Calculated properties

compound; space group; method; result
Li2La3AmSb2O12; P1; DFT-r2SCAN; site-resolved magnetic moment (Am) 5.44 μB
Pt5Pd6Fe; Immm; DFT-r2SCAN; site-resolved magnetic moment (Fe) 3.59 μB
Pu2CeO4; Fd-3m; r2SCAN+U; "site-resolved magnetic moment (Ce) 1.09 μB; site-resolved magnetic moment (O) -0.05 μB"
RhCo; P-6m2; DFT-r2SCAN; "site-resolved magnetic moment (Co) 2.18 μB; site-resolved magnetic moment (Rh) 0.73 μB"